Simulation summary

PBEsol run on LaIr3Si2 (P6/mmm, #191), keeping the LaIr3Ge2 lattice (remark: without LO-TO splitting) finished: top optical phonon = 375 cm-1
r2SCAN run on Sr3HfTi2O9 (P4/mmm), at 4 GPa finished: mean electron mass = 0.66 m_e
PBE run on IrAgCd4Al2 (R3m, #160) finished: density of states within about 0.2 eV of the Fermi level = 0.370 states/eV per atom
MACE-MPA-0 (machine-learned potential) run on GeSb7 (R3m, #160) finished: volume = 31.3 Å³/atom
PBE+D3(BJ) run on CdSnO2 (P2_1/m, #11) finished: shortest distance from Cd to its first shell of neighbours = 2.260 Å, longest distance from Cd to its first shell of neighbours = 2.444 Å
PBEsol run on Ni finished: lattice constant a = 3.464 Å, density = 9.382 g/cm³, mean distance to the nearest neighbour = 2.449 Å, shortest distance from Ni to another atom = 2.449 Å; vs measured: a = 3.524 Å (fcc, 298 K), density 8.9 g/cm³ (cubic, 293 K)
PET-MAD-S 1.6 (machine-learned potential) run on AsGa2AlN4 (Pm) finished: volume = 11.8 Å³/atom
PBE run on PtIrSi (F-43m), on the lattice of PtNiSi finished: mean distance to the nearest neighbour = 2.404 Å, mean distance from the Ir site to its 4 nearest neighbours = 2.404 Å